{"formula": "AcCuTeO₆(112̄0)", "sg": "P312, No. 149", "case": "film thickness 10.4 Å", "xc": "DFT (PBEsol)", "E_surf [J/m²]": 1.09}
{"formula": "LaRhPdSi₂(100)", "sg": "I4̄m2, No. 119", "case": "film thickness 4.1 Å", "xc": "SevenNet-l3i5 (machine-learned potential)", "E_surf [J/m²]": 1.09}
{"formula": "MnAlSi(001)", "sg": "P4/nmm, No. 129", "case": "film thickness 22.8 Å", "xc": "PBEsol+DMFT", "largest screened d-shell local moment in the paramagnetic phase [Bohr magnetons]": 1.489, "instantaneous d-shell moment (maximum over sites) [Bohr magnetons]": 2.321, "quasiparticle mass enhancement": 3.095}
{"formula": "Sc₂CuSe(010)", "sg": "Cmcm, No. 63", "case": "film thickness 10.5 Å", "xc": "HISS", "DOS within ~0.2 eV of E_F [states/eV per atom]": 0.382}